{"compound": "clean Si(001) (2×1) with two atomic layers of Ge on top", "system": "reaction SiH4(g) → SiH3* + H* (dissociative adsorption) at the two atoms of one dimer (bare Ge and bare Ge), 2.36 nm² surface cell", "method": "r2SCAN+rVV10", "r(Si-Ge), bond formed, in the product geometry [Å]": 2.37, "r(H-Ge), bond formed, in the product geometry [Å]": 1.54}